First-principles data

the reaction Ta(NH3)F3* → Ta(NH3)F2* + F* on N-terminated ε-TaN(10-11); harmonic transition-state theory on optB88-vdW//rev-vdW-DF2 (remark: the same calculation in rev-vdW-DF2 missed its lab check on barriers; the barrier may be too low, as DFT didn't follow the whole path); log10 k_fwd (s⁻¹) at 200 °C: 11.7; log10 k_fwd (s⁻¹) at 300 °C: 12.0; log10 k_fwd (s⁻¹) at 400 °C: 12.3; log10 of the reverse rate constant in s⁻¹ at 300 °C, per site at unit coverages: 5.2
monoclinic HfO2 [P21/c], C on O's site next to C on O's site, charge +2, on the O site with 3 Hf at 2.04 to 2.14 Å, atom: C with 1 C at 1.25 Å and 3 Hf at 2.34 to 2.76 Å, part of the defect; HSE06 ΔSCF on r2SCAN geometries (remark: such values missed their lab check); C 1s core-level binding energy shift relative to interstitial C in charge state +4: -7.72 eV
a-InGaZnO4 (cooling rate 270 K/ps), O atom (bonded to 4 In; to 3 In without the defect; 2.78 Å from the defect) at an O vacancy holding two H (charge 0; as two H on metals; the missing O was bonded to 1 In, 1 Ga and 2 Zn; nearest metals Ga at 1.8 Å, Zn at 2.0 Å, In at 2.2 Å, Zn at 2.3 Å and In at 3.6 Å); HSE06 on r2SCAN geometries (remark: such values missed their lab check; a learned potential made the glass); ¹⁷O quadrupole coupling C_Q (eQV_zz/h): 3.32 MHz
polar Pca2₁ phase of Hf0.5Zr0.5O2 with 12.5 cat.% Ce, fully relaxed, single Hf14Zr14Ce4O64 SQS; HSE06; direction-averaged clamped-strain static permittivity: 25.3; static dielectric constant along the long a axis at fixed strain: 21.5; low-frequency dielectric constant along [010], clamped cell: 26.6; static dielectric constant along the polar c axis at fixed strain: 27.8